{"compound": "Sc₃AuO₆", "space_group": "#2", "system": "(100) surface plane, 9.6 Å slab", "method": "N12-SX", "E_vac − E_CBM [eV]": 2.61}
{"compound": "Rb₂NaRuF₆", "space_group": "#225", "system": "(110) surface plane, 6.0 Å slab", "method": "DFT-HSE06", "E_vac − E_CBM [eV]": 2.66}
{"compound": "MgPb₃S₄", "space_group": "#166", "system": "(101̄0) surface plane, 3.5 Å slab", "method": "DFT-PBEsol", "E_vac − E_CBM [eV]": 4.17}
{"compound": "Rb2NiH4", "system": "(100) film, about 9 Å thick (on the ordered crystal's own axes), with F for the outermost H", "method": "DFT-r2SCAN", "E_vac − E_CBM [eV]": 2.46}
{"compound": "CaSnO₃", "space_group": "#62", "system": "(100) surface plane, 8.5 Å slab", "method": "N12", "E_vac − E_CBM [eV]": 4.32}
{"compound": "Cd₄HgS₄Se", "space_group": "#160", "system": "(112̄0) surface plane, 6.2 Å slab", "method": "DFT-HSE06", "E_vac − E_CBM [eV]": 3.92}
{"compound": "MgCd₃STe₃", "space_group": "#156", "system": "(112̄0) surface plane, 6.7 Å slab", "method": "DFT (LDA)", "E_vac − E_CBM [eV]": 3.91}
{"compound": "Si", "space_group": "C2/m", "system": "(001) surface, 12.5 Å film, hydrogen-capped", "method": "DFT-HSE06", "E_vac − E_CBM [eV]": 3.57}
{"compound": "Cs₃CoH₆", "space_group": "#225", "system": "(110) surface plane, 6.2 Å slab", "method": "DFT-HSE06", "E_vac − E_CBM [eV]": 1.00}
{"compound": "SiSbSe₃", "system": "2D sheet", "method": "DFT-r2SCAN", "E_vac − E_CBM [eV]": 4.21}
{"compound": "IrPS₃Se", "space_group": "#12", "system": "2D sheet, 2L", "method": "HSE06+D3", "E_vac − E_CBM [eV]": 3.86}
{"compound": "Na₂MgSnSe₄", "space_group": "#82", "system": "(100) surface plane, 13.8 Å slab", "method": "mTASK", "E_vac − E_CBM [eV]": 3.31}